| formula | space group | method | remark | enthalpy of formation [eV/atom] |
|---|---|---|---|---|
| orthorhombic CuCo<sub>4</sub>Y<sub>4</sub>P<sub>8</sub> | Amm2 | DFT-PBE | - | -0.95 |
| orthorhombic TaLi<sub>3</sub>O<sub>4</sub> | Pmn2<sub>1</sub> | DFT-r2SCAN | doubtful: it includes the strain energy of another functional's geometry | -2.71 |
| tetragonal TaZrBa<sub>2</sub>O<sub>6</sub> | P4/mmm | DFT-PBEsol | - | -3.22 |
| YAgAs2 | P4/nmm | DFT-PBE | - | -0.76 |
| trigonal NiPt<sub>2</sub>Rh | P3m1 | DFT-PBEsol | doubtful: it includes the strain energy of another functional's geometry | 0.07 |
| monoclinic SnPbSSe | C2 | DFT-PBEsol | - | -0.50 |
| rhombohedral Al<sub>8</sub>P<sub>5</sub>As<sub>2</sub>Sb | R3m | vdW-DF-C09 | - | -0.49 |
| monoclinic GaCuMg<sub>4</sub>O<sub>6</sub> | P2/m | SevenNet-l3i5 (machine-learned potential) | - | -2.10 |